Simulation summary

We ran r²SCAN on HSE06 geometries on interstitial C paired with a Sn substitutional (C_i–Sn_Si) in c-silicon (charge +1, spin 1/2, about Cs symmetry, nucleus: Sn with 4 Si at 2.55 to 2.70 Å, part of the defect, 3.88 Å from the atom with the most spin) (remark: sensitive to the k-mesh) and found that its Voronoi atomic spin population ρ is 0.001 electrons.